Formula	Case	Functional	Remark	Result
clean TiN(100)	RuO4 adsorbed, cell footprint 1.16 nm²	r2SCAN+rVV10	the adsorbed molecule has a nearly broken bond	d_min(O_molecule–Ti_surface) 1.73 Å; d_min(Ru_molecule–N_surface) 1.98 Å; largest relative Ru–O bond length change (elongation) in the adsorbed molecule 22 %; Bader net charge of the adsorbate -2.63 e
bare C54-TiSi2(001) slab	MoOCl4 adsorbed, cell footprint 1.57 nm²	r2SCAN+rVV10	a lower, reacted state exists; the slab has a lower form	d_min(O_molecule–Ti_surface) 1.77 Å; d_min(Mo_molecule–Si_surface) 2.50 Å; d_min(Cl_molecule–Ti_surface) 2.35 Å; largest relative Mo–O bond length change (elongation) in the adsorbed molecule 19 %; Bader net charge of the adsorbate -2.09 e
amorphous TiO2 surface with an OH density of 4.1 nm⁻²	trimethoxy(propyl)silane adsorbed, cell footprint 1.46 nm²	r2SCAN+rVV10	one patch of a glass that a learned potential made	d_min(O_molecule–Ti_surface) 2.36 Å; d_min(O_molecule–H_surface) 1.58 Å; Bader net charge of the adsorbate 0.09 e